Calculations on CsSrBi in P4/nmm with PBEsol yield a volume of 48.4 Å³ per atom.
Calculations on the Ta-Ti-Co-Ru compound TaTiCo5Ru in Pmm2, no. 25 with PBEsol yield a volume of 11.9 Å³ per atom.